crystal & space group & case & functional & remark & result \\
\hline
Nb2Mo & I4/mmm & - & HSE06 & - & calculated VBM–CBM gap 0.00 eV \\
Ir3Cu & P4/mmm & neutral Ir-on-Cu antisite, 32-atom cell, Cu-rich & mBEEF & doubtful: it includes the strain energy of another functional's geometry & formation enthalpy -0.02 eV \\
Ba2Au2SnAs & P-6m2 & arsenic-site germanium, 1 in 4 & r²SCAN & - & DOS within ~0.4 eV of E_F 0.528 states/eV per atom \\
ScTiNi4Al2 & P4/mmm & titanium-site tantalum, 1 in 4 & r2SCAN+SOC & - & DOS within ~0.4 eV of E_F 0.636 states/eV per atom \\
Cu2O & Pn-3m & Ga substituting for Cu, 1 in 16 & PET-OMat-S (machine-learned potential) & - & substitutional energy -0.10 eV \\
VSe2 & - & neutral V-on-Se antisite in a sheet, 36-atom cell, V-rich & r²SCAN & doubtful: it includes the strain energy of another functional's geometry & formation enthalpy 2.06 eV \\
Co4ZnGa3(10-10) & R-3m & 3.5 Å film & r²SCAN & - & calculated VBM–CBM gap 0.00 eV \\
HfTiPt2Se8 & C2 & 2D sheet, 2 layers & HSE06+D3(BJ) & doubtful: the k-points may have missed a band edge, or a crossing of bands & electron affinity (EA) 4.62 eV \\
Cs4BeP2 & R-3m & (11-20) surface, 12.0 Å film & HSE06 & - & γ_surf 0.22 J m⁻² \\
Ti4MoBi & C2/m & - & PBEsol & without LO-TO splitting & highest Γ-point phonon frequency 306 cm⁻¹ \\
TaIr(110) & P4/mmm & 4.0 Å film & HSE06 & - & work function 4.40 eV \\
Nb5Si3 (pentaniobium trisilicide) & Fmmm & niobium-site gallium (site 1 of 3), 1 in 20 & SevenNet-0 (machine-learned potential) & - & substitutional energy 1.62 eV \\